Simulation summary

tetragonal titanium dioxide (space group P4_2/mnm), rutile-type structure, in shear on (010) along [001], other stresses relaxed
functional: r2SCAN
remark: past the first instability in r2SCAN
true stress in shear at 24.5% strain: 26.3 GPa
true stress in shear at 28% strain: 28.2 GPa
true stress in shear at 31.5% strain: 29.4 GPa
true stress in shear at 33.4% strain: 29.5 GPa
true stress in shear at 35% strain: 29.3 GPa
true stress in shear at 36.8% strain: 28.9 GPa

tetragonal niobium phosphide (space group I4_1md), free-standing 0.66 nm thick (112) film, 6 atomic layers, unlike faces with the top one Nb-terminated, with 3.4 O atoms/nm² adsorbed in an ordered layer on the top face
functional: RPBE on rescaled r2SCAN geometries
remark: this method missed its lab check on elements' work functions
average work function of the top and bottom surfaces: 4.47 eV

the reaction Al(C2H5)(CH3)* → Al(CH3)* + C2H5* on Al-terminated D023-ZrAl3(110)
functional: rev-vdW-DF2
remark: this method puts whole depositions too far uphill
ΔEr (each adsorbed species calculated separately): -0.19 eV

outward diffusion of N at the stepped Ir(211) surface, the most weakly bound atom of an adsorbed layer of 5.5 N atoms/nm² (4 per cell), with the others left on the surface, from its most stable site up to 2.15 Å deep to that on the surface
functional: r2SCAN+rVV10 + harmonic transition-state theory on rescaled rev-vdW-DF2 geometries and vibrations
remark: not checked against measurements
log10 of the rate coefficient in 1/s at 200 °C: 9.1
log10 of the rate coefficient in 1/s at 300 °C: 9.8
log10 of the rate coefficient in 1/s at 400 °C: 10.3

bare (0001)-oriented Ru, band of the C-H stretch of CH3 bonded to N (mixed with the antisymmetric C-H stretch of CH3 bonded to N; the 3rd highest in wavenumber of 7 such; one mode per cell) at the reacting site after the step Ta(NMe2)5 → Ta(NMe2)4* + NMe2*, 1.0 nm² cell
functional: rev-vdW-DF2
remark: not checked against measurements; the product may have lower forms
integrated IR absorption intensity per cell, polarised along the surface normal: 13 km/mol

zinc-blende ZnS, diffusion of interstitial silver, path: the lowest for long-range travel, charge +1
functional: HSE06
remark: a rival form or path lies close; an unconfirmed saddle; not checked against measurements
migration volume (positive if pressure raises the barrier): 4.6 Å³
biaxial strain sensitivity of the activation energy for migration, (001) plane, tension positive: -18 meV/%
lowest (signed) strain coefficient of the migration energy among orientations, under uniaxial tension along [110]: -23 meV/%
maximum strain derivative of the migration barrier over orientations, uniaxial stress along [110] (tensile strain positive): 5 meV/%

a-InGaZnO4 obtained at a quenching rate of 3 K ps⁻¹, O atom (bonded to 2 In and 1 Zn; to 2 In and 2 Zn without the defect; 3.69 Å from the defect) at an O vacancy with one H 3.6 Å away (charge -1; as H on metal; the missing O was bonded to 2 In and 1 Zn; the metals nearest to the vacant site are Zn at 1.4 Å, Ga at 1.5 Å, In at 2.4 Å, Zn at 2.9 Å and Zn at 3.5 Å)
functional: HSE06 on r2SCAN geometries
remark: such values missed their lab check; a learned potential made the glass; metals trap two of the electrons, and in HSE06 such forms are almost never as stable as charge +1; the sign means little, as η is near 1
oxygen-17 quadrupolar coupling C_Q: -3.31 MHz

O vacancy with added NH near the interface of amorphous Al2O3 on amorphous InGaZnO4, 6.4 Å into the amorphous InGaZnO4 from interface 1
functional: r2SCAN
remark: one site in one model; the defect moves or rebonds away from this site; a lower structure may be missing; the passivant doesn't stay bonded at the defect; includes a wider rearrangement of the stack; an unsure charge correction; its depth differs with its charge; not checked against measurements
binding energy with respect to a gas-phase NH radical (positive when bound) for EF at the valence band edge of amorphous InGaZnO4: 4.32 eV
NH binding energy Eb (vs. free radical, positive = bound, EF at a-InGaZnO4 midgap): 2.43 eV

the 180° domain wall on (010) in polar orthorhombic (Pca21) ZrO2, with the tetragonal pattern reversed and the polar layers in register, which is locally Pbca
functional: r2SCAN+rVV10
Zr mean bond length (moving domain wall, transition state): 2.196 angstrom

Si0.5Ge0.5(100)-(2×1), with one H on each dimer atom, reacted SF4 (split into F3S (on Ge) and F (on Si)), coverage 0.82 per nm²
functional: r2SCAN on r2SCAN+rVV10 geometries
remark: one random arrangement of the alloy; other products may be lower
vacuum level with the adsorbate relative to that of the adsorbate-free surface: 0.57 eV

a bilayer of H-MoSTe (Te-Mo-S from the bottom) on H-MoSTe (S-Mo-Te from the bottom) in AbA CbC stacking, sites lettered from the bottom, anions in capitals
functional: r2SCAN+rVV10
remark: not checked against measurements
energy relative to AbA BaB stacking: 40.69 meV per unit cell
d_int (distance between the layers' facing atomic planes): 3.897 angstrom
wavenumber of the rigid-layer shear mode: 6.6 cm-1
interlayer breathing frequency ωLB in the rigid-layer model: 25.1 cm-1

bare Pt(111), surface Pt atom (bonded to 9 Pt, and to C of the adsorbate; 0.2 Å above the adsorbate-free surface's top heavy atom; one of 2 alike) beside intact adsorbed aniline, coverage 0.94 per nm²
functional: r2SCAN on r2SCAN+rVV10 geometries
ground-state Bader charge of Pt: 0.04 e
Pt Bader charge (core-hole state, incl. hole charge): 0.09 e
spread of the Pt 4f7/2 initial-state shifts across like atoms (highest minus lowest): 0.09 eV

the aqueous cleavage of the Si-N bond of Si(OH)F2-NHSiH3 (a cluster model of silicon nitride) by HF with HCl, 3 further explicit waters, etchant at 1 mol/L, its parts already together, associative path
functional: r2SCAN-D4/SMD//B3LYP-D4
remark: this method missed its lab check; no saddle was found, so a constrained structure stands in for it
ΔG of TS2 vs. separated reactants (Si–N cleavage, 25 °C): -8.0 kJ mol⁻¹

reaction Co(iPr-dad)2* → Co(iPr-dad)* + iPr-dad* on Co/Si-terminated CoSi(100) precovered with 2.6 CH3 per nm², 1.56 nm² cell, iPr-dad: 1,4-diisopropyl-1,4-diazabutadiene
functional: harmonic transition-state theory on optB88-vdW//rev-vdW-DF2
remark: the same calculation in rev-vdW-DF2 missed its lab check on clean surfaces' barriers; any barrier to entering the layer is left out; no saddle, and the path may rise further; may be too fast, as any rise to the separated fragments isn't counted
log10 γ (reaction probability per gas-phase collision with the surface, no blocking by the layer, 300 °C): -6.3

polar Pca2₁ phase of Hf0.5Zr0.5O2 with 12.5 cat.% Sc and 6.25 cat.% W, stress-free, one quasi-random Hf13Zr13Sc4W2O64 cell
functional: HSE06
remark: not checked against measurements
theoretical E_gap (counting any defect levels): 3.9 eV

amorphous In-Ga mixed oxide with a molar In-to-Ga ratio of 1:2, O atom (bonded to 1 In and 2 Ga; to 3 Ga without the defect; 3.64 Å from the defect) at interstitial H (charge -1; as a hydroxyl; nearest metals Ga at 2.4 Å, In at 2.6 Å, Ga at 2.7 Å, Ga at 2.8 Å and Ga at 3.1 Å)
functional: r2SCAN
remark: such values missed their lab check; a learned potential made the glass; metals trap two of the electrons, and in HSE06 such forms are almost never as stable as charge +1; includes a lasting rearrangement of the glass
oxygen-17 quadrupolar coupling C_Q: -4.47 MHz
asymmetry ηQ of the quadrupole coupling tensor: 0.70